With DFT (LDA), we obtain for HgZn3S3Te (R3m) (remark: doubtful: it includes the strain energy of another functional's geometry) a ΔH_f of -0.58 eV per atom.

Calculations on monoclinic GaCdCuS3 (Cm) with DFT (PBEsol) yield a V/N of 20.3 Å3/atom.